Task: estimate the rev-vdW-DF2//r²SCAN+rVV10 result for Al2Cl6 adsorbed on α-cristobalite SiO2(101) with 4.9 × 10¹⁴ single silanols per cm² (coverage 0.61 per nm², reacted: split into 2 × AlCl3 (on O), 2 Al-Cl bonds opened) (remark: the same calculation in r2SCAN+rVV10 missed its lab check; other products may be lower).
Answer: energy change on reactive adsorption of the gas-phase molecule (negative if exothermic) -1.67 eV

Task: estimate the ωB97X-D3(BJ) result for gaseous Fe(acac)2⁻ (quartet, anion of: bis(acetylacetonato)iron).
Answer: zero-point energy 6.059 eV

Q: What does DFT (LDA) give for 12.5 cat.% Y + 6.25 cat.% Si co-doped tetragonal HfO2 (P42/nmc) with compensating O vacancies on 3.12% of O sites (σ = 0, single SQS configuration, Hf26Y4Si2O62) (remark: the same calculation in r2SCAN+rVV10 missed its lab check; the polar phase is strongly distorted)?
A: The relative energy with respect to the ferroelectric Pca2_1 phase is -65.8 meV per formula unit.

Task: estimate the PBE0-D3(BJ)//ωB97X-D3(BJ) result for O⁻ formation from gaseous ZrOBr by electron-induced ion-pair dissociation, leaving ZrBr⁺ (remark: not checked against measurements).
Answer: 0 K thermochemical limit for the reaction 12.84 eV

Task: estimate the transition-state theory on r²SCAN+rVV10 result for the reaction C2H5O* + H2O → EtOH + OH* at a full inhibitor layer of ethanol (bound by EtOH → C2H5O* + ½ H2; 5.9 per nm²) on clean (110) facet of Mo (1.54 nm² supercell, gas pressure 10 Pa) (remark: this method missed its lab check on layers' densities and losses; a barrierless path may exist; includes a rearrangement of the surface; the reference surface relaxed to a lower form).
Answer: Ea(from adsorbed state, 250 °C) in the Arrhenius rate law 0.01 eV, log10 of the attempt frequency for reaction from the adsorbed state in s⁻¹ at 250 °C 12.9 and log10 of the forward rate constant from the adsorbed state (s⁻¹) at 250 °C 12.8

Q: What does r²SCAN+rVV10 give for the reaction HfCp(NMe2)3 → Hf(C5H5)(NMe2)2* + NMe2* (HfCp(NMe2)3 = (cyclopentadienyl)tris(dimethylamido)hafnium) on (0001) surface of ruthenium with all fcc hollow sites occupied by hydrogen atoms (1.01 nm² periodic slab model) (remark: this method missed its lab check on barriers; a lower path may exist; crowded by its periodic images)?
A: The ETS − E(separated reactants) is 1.04 eV.

Q: What does a collision-limit estimate on r²SCAN-D4//PBE0-D3(BJ) give for the gas-phase reaction TiF(OMe)3 → TiF(OMe)2 + OMe (remark: not checked against measurements)?
A: The log₁₀ of the upper-bound high-pressure-limit rate coefficient in s⁻¹ at 200 °C is -24.2, the log₁₀ of the upper-bound high-pressure-limit rate coefficient in s⁻¹ at 300 °C is -16.5 and the log₁₀ of the upper-bound high-pressure-limit rate coefficient in s⁻¹ at 400 °C is -11.0.

Q: What does DFT-r2SCAN give for a Ga atom (neighbours O at 1.80, 1.83, 1.87 and 1.96 Å; nearest metal Ga at 2.96 Å; 2.59 Å from the defect) at interstitial H (charge 0; as H on metal; nearest metals Zn at 1.6 Å, Ga at 2.6 Å, Zn at 3.2 Å, Ga at 3.4 Å and In at 3.4 Å) in amorphous In-Ga-Zn-O (In:Ga:Zn = 1:2:1) (remark: a learned potential made the glass; the structure isn't a minimum in HSE06; this form is never the stable one in HSE06)?
A: The l = 0 component of the spin population in the atom's PAW augmentation sphere is -0.001 electrons, the p-orbital spin population in the atom's PAW sphere is -0.002 electrons and the atomic d spin population ρd within the PAW radius is 0.000 electrons.